DFT results

Mn2CoAl2B2 (Cmmm) by LDA => net spin moment 0.14 μB per atom
monoclinic InScYN$_{3}$ (No. 5), neutral antisite Sc on the Y sublattice (site 2 of 2), 48-atom simulation cell, with respect to the elemental phases by PBEsol => E$_{f}$ -0.32 eV
tetragonal Al$_{2}$TaTi (No. 123), neutral Al vacancy, 32-atom simulation cell, with respect to the elemental phases by PET-OMat-S (machine-learned potential) => E$_{f}$ 2.65 eV
tetragonal CoIr$_{2}$Ru (No. 139) by PBEsol (remark: without LO-TO splitting) => highest Γ-point phonon frequency 254 cm-1
triclinic W$_{6}$LuLa$_{3}$O$_{24}$ (No. 1) by r²SCAN => Lu–neighbour distance averaged over the 8 closest atoms 2.367 Å
orthorhombic Al$_{3}$Ru$_{6}$Nb$_{2}$Ti (001) (No. 71), 19.4 Å thick film by PBEsol => density of states within about 0.2 eV of the Fermi energy 0.432 states/eV per atom
monoclinic CrTi$_{4}$CN$_{4}$ (No. 12), neutral Ti vacancy (next to 1 C and 5 N), supercell of 30 atoms by PBEsol+DMFT (remark: not the ground state) => maximum PM-phase persistent d-shell moment 2.240 μB, largest instantaneous d-electron local moment 2.647 μB
triclinic ordered Cd$_{0.8}$Hg$_{0.2}$S$_{0.8}$Se$_{0.2}$ (No. 1) by r²SCAN => calculated maximum gap around the Fermi energy 0.938 eV, calculated HOMO-LUMO energy gap ΔE$_{HL}$ 0.938 eV
orthorhombic PdRh$_{2}$Ni$_{2}$ (No. 71) by r²SCAN => net spin moment 0.72 μB per atom
hexagonal Co$_{3}$SnGe$_{2}$ (No. 191), neutral Ge vacancy, supercell of 36 atoms by SOGGA => density of states within about 0.4 eV of the Fermi energy 0.832 states/eV per atom
tetragonal VMn$_{2}$GeN (No. 140) by PET-OMat-S (machine-learned potential) => bulk modulus 132 GPa
2H-barium nickelate, Mo incorporated on the Ni sublattice, 12.5% Mo doping by WC => total spin magnetic moment of the cell 2 μB, largest on-site spin moment 0.633 μB
tetragonal copper indium telluride (No. 122), Ti incorporated on the Cu sublattice, 1 in every 8 substituted by SCAN+rVV10 (remark: doubtful: the moment doesn't fit the electron count, so bands are partly filled on this k-mesh) => calculated HOMO-LUMO energy gap ΔE$_{HL}$ 0.000 eV
D022 vanadium trialuminide (No. 139), Sc incorporated on the Al sublattice (site 1 of 2), 1 in every 27 substituted by LAK (remark: doubtful: the average over energy may be far from the value at the Fermi level itself, and can even change the other way) => density of states within about 0.4 eV of the Fermi energy 0.287 states/eV per atom
hexagonal AlAgY (10-10) (No. 189), 6.2 Å thick film by PET-MAD-S 1.6 (machine-learned potential) => surface energy γ 1.39 J/m2
triclinic MoLiS$_{2}$ (No. 2), Se incorporated on the S sublattice (site 3 of 4), 1 in every 24 substituted by r²SCAN+rVV10 => calculated maximum gap around the Fermi energy 1.124 eV, calculated HOMO-LUMO energy gap ΔE$_{HL}$ 1.124 eV
Cd3HgO4 (Pmn21), (010) surface, 12.7 Å film by r²SCAN+D3(BJ)-ATM => surface energy γ 0.86 J/m2
Cs2MnCl6 (Fm-3m), (110) surface, 3.6 Å film by HSE06 => valence band maximum below the vacuum level 7.52 eV
rhombohedral Cu$_{2}$MgBa (No. 166) by HSE06 => calculated band gap 0.00 eV
GaAl5P5As (Pm), Te substituting for P (site 1 of 5), 1 in 10 by r²SCAN => a 6.808 Å, unit-cell edge length b 3.929 Å, unit-cell parameter c 9.609 Å, mean distance between the dopant and its 4 nearest neighbours 2.679 Å, ΔV$_{atom}$/V$_{atom}$ 2.578 %
monoclinic Zn$_{3}$Ag$_{2}$Au$_{6}$ (No. 12), Pt incorporated on the Ag sublattice, 1 in every 6 substituted by r²SCAN => substitution energy -0.37 eV
AgCu5 (P4/mmm) by BEEF-vdW => density of states within about 0.2 eV of the Fermi energy 0.290 states/eV per atom
rhombohedral Sn$_{2}$Ag$_{2}$Mg$_{2}$Sr (No. 166) by PBEsol => elastic tensor component C$_{33}$ 73.30 GPa, elastic tensor component C$_{44}$ 22.03 GPa, ν$_{VRH}$ 0.271, longitudinal sound velocity v$_{l}$ (polycrystalline) 3.781 km/s, polycrystalline transverse sound velocity 2.120 km/s, Debye temperature (elastic) 245.0 K
orthorhombic SrO$_{3}$ (No. 41) by MACE-MPA-0+D3(BJ) (machine-learned potential) => E$_{form}$ -1.68 eV atom⁻¹